Pt₄GaSi (P4/mmm) by HISS → average DOS within approximately ±0.4 eV of the Fermi level 0.124 states/eV per atom
Pd5Au (C2/m), neutral C interstitial, 36-atom cell by r²SCAN → average DOS within approximately ±0.4 eV of the Fermi level 1.297 states/eV per atom
MgRuAs (P4/nmm), Mn-for-Ru substitution (MnRu), 1-in-8 replacement by r²SCAN → average DOS within approximately ±0.4 eV of the Fermi level 0.441 states/eV per atom, spin polarization near the Fermi level 5.30 %, net spin magnetisation per cell 2.712 μB, maximum site-projected spin moment 3.323 μB
Zr4GaN3 (P63/mmc), neutral Zr vacancy (3-fold site), 48-atom cell by HSE → average DOS within approximately ±0.4 eV of the Fermi level 0.255 states/eV per atom